r²SCAN+rVV10 predicts that the reaction Si-O + HF → Si-F + H-O of one molecule with one Si-O bond in amorphous SiO2 of low density (at one 1.63 Å bond picked for a low product, with the attacked Si bonded to 4 O, and the leaving O to 2 Si at an angle of 160° to the bond) (remark: barely checked against measurements; the glass is a bond-switching model; probably about 0.2 eV too low, to judge by coupled cluster on molecules) has a transition-state energy (relative to the free gas and the empty glass) of 0.54 eV and an activation barrier (from the molecule's lowest state beside the bond) of 0.99 eV.